## YInO3 (Pnma)
HISS+SOC results
calculated Eg^dir: 5.343 eV

## Ag2ZnSiO4 (Pc), -1.5% biaxial strain in the (001) plane
PET-MAD-S 1.6 (machine-learned potential) results
remark: without LO-TO splitting
highest phonon wavenumber at q = 0 (without LO–TO splitting): 912 1/cm